Computed values

Task: estimate the harmonic transition-state theory on optB88-vdW//rev-vdW-DF2 result for the reaction CH2CCHCHCHCHCC* → CH2CCHCH* + CHCHCC* on Si-terminated PtSi(011) (axes b < a < c) (remark: the same calculation in rev-vdW-DF2 missed its lab check on barriers; a much lower path may exist).
Answer: lg(k_fwd/s⁻¹) at 200 °C -9.4, lg(k_fwd/s⁻¹) at 300 °C -5.6, lg(k_fwd/s⁻¹) at 400 °C -2.9 and common logarithm of the rate constant of the back reaction in s⁻¹ per site, at 300 °C and unit coverages -7.9

Q: What does harmonic transition-state theory on optB88-vdW//rev-vdW-DF2 give for the reaction CHCHCCHCHCHC* → CCHCHCHC* + C2H2* on Rh(111) (remark: the same calculation in rev-vdW-DF2 missed its lab check on barriers)?
A: The lg(k_fwd/s⁻¹) at 200 °C is 2.6, the lg(k_fwd/s⁻¹) at 300 °C is 4.6, the lg(k_fwd/s⁻¹) at 400 °C is 6.0 and the common logarithm of the rate constant of the back reaction in s⁻¹ per site, at 300 °C and unit coverages is 2.9.

Q: What does harmonic transition-state theory on rev-vdW-DF2 give for the reaction CH2CH* → C2H2* + H* on Ni-terminated δ-Ni2Si(100) (axes b < a < c) (remark: this method missed its lab check on barriers)?
A: The lg(k_fwd/s⁻¹) at 200 °C is 3.4, the lg(k_fwd/s⁻¹) at 300 °C is 5.1, the lg(k_fwd/s⁻¹) at 400 °C is 6.3 and the common logarithm of the rate constant of the back reaction in s⁻¹ per site, at 300 °C and unit coverages is 7.4.

Q: What does harmonic transition-state theory on RPBE//rev-vdW-DF2 give for the reaction Al(CH3CH(CH2)CH3)2* + TiCpCl3* → Al(CH3CH(CH2)CH3)2Cl* + TiCpCl2* on Al-terminated Al3Ti(110) (remark: the program warned about an electronic state; a lower minimum lies just before the saddle)?
A: The base-10 logarithm of the per-site forward rate constant in s⁻¹ at 200 °C and unit coverages is 5.4, the base-10 logarithm of the per-site forward rate constant in s⁻¹ at 300 °C and unit coverages is 6.4 and the base-10 logarithm of the per-site forward rate constant in s⁻¹ at 400 °C and unit coverages is 7.1.

Task: estimate the harmonic transition-state theory on optB88-vdW//rev-vdW-DF2 result for the reaction CH3CH(CH2)OH* → CH3C(CH2)OH* + H* on Cu(111) (remark: the same calculation in rev-vdW-DF2 missed its lab check on barriers).
Answer: lg(k_fwd/s⁻¹) at 200 °C 5.4, lg(k_fwd/s⁻¹) at 300 °C 6.9, lg(k_fwd/s⁻¹) at 400 °C 7.9 and common logarithm of the rate constant of the back reaction in s⁻¹ per site, at 300 °C and unit coverages 4.4

Q: What does harmonic transition-state theory on optB88-vdW//rev-vdW-DF2 give for *HCOOH → *HCOO + *H over Mo(111) (remark: the same calculation in rev-vdW-DF2 missed its lab check on barriers)?
A: The lg(k_fwd/s⁻¹) at 200 °C is 7.9, the lg(k_fwd/s⁻¹) at 300 °C is 8.8, the lg(k_fwd/s⁻¹) at 400 °C is 9.4, the common logarithm of the rate constant of the back reaction in s⁻¹ per site, at 300 °C and unit coverages is -1.8 and the log10 of the fraction of gas-phase collisions with the surface that lead to reaction at 300 °C is 0.0.

Q: What does harmonic transition-state theory on RPBE//rev-vdW-DF2 give for the reaction Ru(acac)2(CO)2* + H* → Ru(acac)(CO)2* + Hacac* on Ru(10-15) (Hacac: acetylacetone (enol), acac: acetylacetonate) (remark: a lower path, on which other bonds change too, may exist; only an estimate, as no saddle converged)?
A: The base-10 logarithm of the per-site forward rate constant in s⁻¹ at 200 °C and unit coverages is 8.6, the base-10 logarithm of the per-site forward rate constant in s⁻¹ at 300 °C and unit coverages is 9.6, the base-10 logarithm of the per-site forward rate constant in s⁻¹ at 400 °C and unit coverages is 10.3 and the common logarithm of the rate constant of the back reaction in s⁻¹ per site, at 300 °C and unit coverages is -12.1.

Q: What does harmonic transition-state theory on RPBE//rev-vdW-DF2 give for the reaction MoF6* + SiH3* → MoF5* + SiH3F* on Si-terminated hexagonal MoSi2(10-11) (remark: the surface itself rearranges; only an estimate, as no saddle converged; further bonds break past the saddle)?
A: The base-10 logarithm of the per-site forward rate constant in s⁻¹ at 200 °C and unit coverages is -6.6, the base-10 logarithm of the per-site forward rate constant in s⁻¹ at 300 °C and unit coverages is -3.2, the base-10 logarithm of the per-site forward rate constant in s⁻¹ at 400 °C and unit coverages is -0.9 and the common logarithm of the rate constant of the back reaction in s⁻¹ per site, at 300 °C and unit coverages is -4.1.

Task: estimate the harmonic transition-state theory on optB88-vdW//rev-vdW-DF2 result for the decomposition of chemisorbed or physisorbed AlHCl to surface-bound AlH and Cl on Al/Sc-terminated Al3Sc(111) (remark: the same calculation in rev-vdW-DF2 missed its lab check on barriers).
Answer: lg(k_fwd/s⁻¹) at 200 °C 9.9, lg(k_fwd/s⁻¹) at 300 °C 10.4, lg(k_fwd/s⁻¹) at 400 °C 10.8 and common logarithm of the rate constant of the back reaction in s⁻¹ per site, at 300 °C and unit coverages 10.8

Task: estimate the harmonic transition-state theory on optB88-vdW//rev-vdW-DF2 result for the reaction Ti(N(CH3)2)3* → Ti(N(CH3)2)2* + N(CH3)2* on N/Ti-terminated TiN(100) (remark: the same calculation in rev-vdW-DF2 missed its lab check on barriers).
Answer: lg(k_fwd/s⁻¹) at 200 °C -2.8, lg(k_fwd/s⁻¹) at 300 °C 0.0, lg(k_fwd/s⁻¹) at 400 °C 2.0 and common logarithm of the rate constant of the back reaction in s⁻¹ per site, at 300 °C and unit coverages 5.0

Task: estimate the harmonic transition-state theory on r2SCAN+rVV10//rev-vdW-DF2 result for dissociation of adsorbed MoBr4 into MoBr3* and Br* on Si-terminated Mo3Si(110) (remark: the same calculation in rev-vdW-DF2 missed its lab check on barriers; it probably has a faster way to split).
Answer: lg(k_fwd/s⁻¹) at 200 °C 11.0, lg(k_fwd/s⁻¹) at 300 °C 11.3, lg(k_fwd/s⁻¹) at 400 °C 11.5, common logarithm of the rate constant of the back reaction in s⁻¹ per site, at 300 °C and unit coverages 5.5 and log10 of the fraction of gas-phase collisions with the surface that lead to reaction at 300 °C 0.0

Task: estimate the harmonic transition-state theory on rev-vdW-DF2 result for the reaction cyclo[C(CHCH2)CHCHCHCH]* → cyclo[C(CHCH2)CCHCHCH]* + H* on Si-terminated IrSi(011) (axes b < a < c) (remark: this method missed its lab check on barriers).
Answer: lg(k_fwd/s⁻¹) at 200 °C 2.1, lg(k_fwd/s⁻¹) at 300 °C 4.1, lg(k_fwd/s⁻¹) at 400 °C 5.5 and common logarithm of the rate constant of the back reaction in s⁻¹ per site, at 300 °C and unit coverages 3.5

Q: What does harmonic transition-state theory on optB88-vdW//rev-vdW-DF2 give for the reaction cyclo[CH2CH2CHCHCH]* → CpH* + H* on Si-terminated HfSi(210) (axes b < c < a) (remark: the same calculation in rev-vdW-DF2 missed its lab check on barriers)?
A: The lg(k_fwd/s⁻¹) at 200 °C is 7.6, the lg(k_fwd/s⁻¹) at 300 °C is 8.6, the lg(k_fwd/s⁻¹) at 400 °C is 9.3 and the common logarithm of the rate constant of the back reaction in s⁻¹ per site, at 300 °C and unit coverages is 8.4.

Task: estimate the harmonic transition-state theory on optB88-vdW//rev-vdW-DF2 result for the surface reaction SiCH2CHCH2_ads → CH2CHCH2_ads + Si_ads on CoSi(100) terminated by both Co and Si atoms (remark: the same calculation in rev-vdW-DF2 missed its lab check on barriers).
Answer: lg(k_fwd/s⁻¹) at 200 °C 3.4, lg(k_fwd/s⁻¹) at 300 °C 5.0, lg(k_fwd/s⁻¹) at 400 °C 6.1 and common logarithm of the rate constant of the back reaction in s⁻¹ per site, at 300 °C and unit coverages 4.8

Q: What does harmonic transition-state theory on rev-vdW-DF2 give for Co(CH3CH(CH2)NC(CH3)NCH(CH3)CH3)* → Co* + CH3CH(CH2)NC(CH3)NCH(CH3)CH3* on Co(0001) (remark: this method missed its lab check on barriers)?
A: The lg(k_fwd/s⁻¹) at 200 °C is 2.8, the lg(k_fwd/s⁻¹) at 300 °C is 4.4, the lg(k_fwd/s⁻¹) at 400 °C is 5.6 and the common logarithm of the rate constant of the back reaction in s⁻¹ per site, at 300 °C and unit coverages is 4.7.

Q: What does harmonic transition-state theory on r2SCAN+rVV10//rev-vdW-DF2 give for bond cleavage in Mo(NH2)Cl5* yielding Mo(NH)Cl5* and H* on the Mo/N-terminated (001) facet of β-phase Mo2N (remark: the same calculation in rev-vdW-DF2 missed its lab check on barriers; may include the slab's own magnetism)?
A: The lg(k_fwd/s⁻¹) at 200 °C is -0.4, the lg(k_fwd/s⁻¹) at 300 °C is 2.1, the lg(k_fwd/s⁻¹) at 400 °C is 3.8 and the common logarithm of the rate constant of the back reaction in s⁻¹ per site, at 300 °C and unit coverages is 3.6.

Q: What does harmonic transition-state theory on r2SCAN+rVV10//rev-vdW-DF2 give for the reaction CH2CH* → C2H2* + H* on Pt(111) (remark: the same calculation in rev-vdW-DF2 missed its lab check on barriers)?
A: The lg(k_fwd/s⁻¹) at 200 °C is 6.8, the lg(k_fwd/s⁻¹) at 300 °C is 7.9, the lg(k_fwd/s⁻¹) at 400 °C is 8.7 and the common logarithm of the rate constant of the back reaction in s⁻¹ per site, at 300 °C and unit coverages is 5.2.

Q: What does harmonic transition-state theory on r2SCAN+rVV10//rev-vdW-DF2 give for the decomposition of chemisorbed or physisorbed AlHCl to surface-bound AlCl and H on Al/Rh-terminated RhAl(110) (remark: the same calculation in rev-vdW-DF2 missed its lab check on barriers; a bond is so stretched that an adsorbate may be little more than its pieces)?
A: The lg(k_fwd/s⁻¹) at 200 °C is 13.0, the lg(k_fwd/s⁻¹) at 300 °C is 13.0 and the lg(k_fwd/s⁻¹) at 400 °C is 13.0.

Q: What does harmonic transition-state theory on RPBE//rev-vdW-DF2 give for cleavage of Ti(C2H4)Br3* into TiBr3* and C2H4* on γ-TiAl(110) terminated by Al?
A: The lg(k_fwd/s⁻¹) at 200 °C is 7.9, the lg(k_fwd/s⁻¹) at 300 °C is 8.8 and the lg(k_fwd/s⁻¹) at 400 °C is 9.5.

Task: estimate the harmonic transition-state theory on rev-vdW-DF2 result for the reaction SiI* → I* + Si* on Si-terminated NbSi2(10-12) (remark: this method missed its lab check on barriers; a pose with a barely broken bond is lower; the saddle is mainly another motion than the bond's breaking).
Answer: lg(k_fwd/s⁻¹) at 200 °C 7.9, lg(k_fwd/s⁻¹) at 300 °C 8.6 and lg(k_fwd/s⁻¹) at 400 °C 9.2

Q: What does harmonic transition-state theory on r2SCAN+rVV10//rev-vdW-DF2 give for dissociation of adsorbed W(CO) into W* and CO* on W(110) (remark: the same calculation in rev-vdW-DF2 missed its lab check on barriers)?
A: The lg(k_fwd/s⁻¹) at 200 °C is 10.9, the lg(k_fwd/s⁻¹) at 300 °C is 11.3, the lg(k_fwd/s⁻¹) at 400 °C is 11.5 and the common logarithm of the rate constant of the back reaction in s⁻¹ per site, at 300 °C and unit coverages is 11.0.

Task: estimate the harmonic transition-state theory on r2SCAN+rVV10//rev-vdW-DF2 result for the reaction HCO* → CO* + H* on Al/Co-terminated CoAl(110) (remark: the same calculation in rev-vdW-DF2 missed its lab check on barriers; the saddle is mainly another motion than the bond's breaking; the slab's lower magnetic state isn't used).
Answer: lg(k_fwd/s⁻¹) at 200 °C 5.6, lg(k_fwd/s⁻¹) at 300 °C 6.9, lg(k_fwd/s⁻¹) at 400 °C 7.9 and common logarithm of the rate constant of the back reaction in s⁻¹ per site, at 300 °C and unit coverages -5.5

Task: estimate the harmonic transition-state theory on optB88-vdW//rev-vdW-DF2 result for the CCCCC* fragmentation step giving CCC* + C2* on a NiSi(111) slab with an Ni/Si mixed termination (remark: the same calculation in rev-vdW-DF2 missed its lab check on barriers; the surface itself rearranges).
Answer: lg(k_fwd/s⁻¹) at 200 °C -0.2, lg(k_fwd/s⁻¹) at 300 °C 2.3 and lg(k_fwd/s⁻¹) at 400 °C 4.0

Q: What does harmonic transition-state theory on RPBE//rev-vdW-DF2 give for the reaction COH* → OH* + C* on Si-terminated TaSi2(10-12)?
A: The lg(k_fwd/s⁻¹) at 200 °C is 5.4, the lg(k_fwd/s⁻¹) at 300 °C is 6.7 and the lg(k_fwd/s⁻¹) at 400 °C is 7.5.

Task: estimate the harmonic transition-state theory on rev-vdW-DF2 result for bond cleavage in Ta(CH3)3Cl2* yielding Ta(CH3)3Cl* + Cl* on ε-TaN(10-11) terminated by N atoms (remark: this method missed its lab check on barriers; it probably has a faster way to split).
Answer: lg(k_fwd/s⁻¹) at 200 °C 10.4, lg(k_fwd/s⁻¹) at 300 °C 10.8, lg(k_fwd/s⁻¹) at 400 °C 11.1, common logarithm of the rate constant of the back reaction in s⁻¹ per site, at 300 °C and unit coverages -1.7 and log10 of the fraction of gas-phase collisions with the surface that lead to reaction at 300 °C 0.0

Task: estimate the harmonic transition-state theory on rev-vdW-DF2 result for *CH2CH(CH)O → *CHCH(CH)O + *H over Ir(211) (remark: this method missed its lab check on barriers).
Answer: lg(k_fwd/s⁻¹) at 200 °C 9.5, lg(k_fwd/s⁻¹) at 300 °C 10.2, lg(k_fwd/s⁻¹) at 400 °C 10.7 and common logarithm of the rate constant of the back reaction in s⁻¹ per site, at 300 °C and unit coverages 5.3

Task: estimate the harmonic transition-state theory on r2SCAN+rVV10//rev-vdW-DF2 result for dissociation of adsorbed SiICH2CHCH2 into SiCH2CHCH2* and I* on Si-terminated CoSi2(111) (remark: the same calculation in rev-vdW-DF2 missed its lab check on barriers).
Answer: lg(k_fwd/s⁻¹) at 200 °C 7.6, lg(k_fwd/s⁻¹) at 300 °C 8.6, lg(k_fwd/s⁻¹) at 400 °C 9.4 and common logarithm of the rate constant of the back reaction in s⁻¹ per site, at 300 °C and unit coverages 4.5

Q: What does harmonic transition-state theory on RPBE//rev-vdW-DF2 give for the reaction AlH2(acac)* → AlH2* + acac* on Al-terminated θ-CuAl2(001) (acac: acetylacetonate) (remark: the surface itself rearranges; DFT didn't follow the whole path)?
A: The lg(k_fwd/s⁻¹) at 200 °C is 4.6, the lg(k_fwd/s⁻¹) at 300 °C is 6.1, the lg(k_fwd/s⁻¹) at 400 °C is 7.2 and the common logarithm of the rate constant of the back reaction in s⁻¹ per site, at 300 °C and unit coverages is 6.6.

Task: estimate the harmonic transition-state theory on r2SCAN+rVV10//rev-vdW-DF2 result for breakdown of CHC already adsorbed on Al-terminated RuAl(100) into CH* and adsorbed C (remark: the same calculation in rev-vdW-DF2 missed its lab check on barriers).
Answer: lg(k_fwd/s⁻¹) at 200 °C -6.0, lg(k_fwd/s⁻¹) at 300 °C -2.8, lg(k_fwd/s⁻¹) at 400 °C -0.4 and common logarithm of the rate constant of the back reaction in s⁻¹ per site, at 300 °C and unit coverages 5.4

Task: estimate the harmonic transition-state theory on r2SCAN+rVV10//rev-vdW-DF2 result for the reaction CH3CH(CH3)N* + O* → CH3C(CH3)N* + OH* on Ni(111) (remark: the same calculation in rev-vdW-DF2 missed its lab check on barriers).
Answer: base-10 logarithm of the per-site forward rate constant in s⁻¹ at 200 °C and unit coverages 2.3, base-10 logarithm of the per-site forward rate constant in s⁻¹ at 300 °C and unit coverages 4.2, base-10 logarithm of the per-site forward rate constant in s⁻¹ at 400 °C and unit coverages 5.6 and common logarithm of the rate constant of the back reaction in s⁻¹ per site, at 300 °C and unit coverages 1.6

Task: estimate the harmonic transition-state theory on optB88-vdW//rev-vdW-DF2 result for the reaction Al(EtCp)I* → AlI* + (EtCp)* on Al/Ni-terminated NiAl(110) (remark: the same calculation in rev-vdW-DF2 missed its lab check on barriers).
Answer: lg(k_fwd/s⁻¹) at 200 °C 6.0, lg(k_fwd/s⁻¹) at 300 °C 7.1, lg(k_fwd/s⁻¹) at 400 °C 7.9 and common logarithm of the rate constant of the back reaction in s⁻¹ per site, at 300 °C and unit coverages 11.5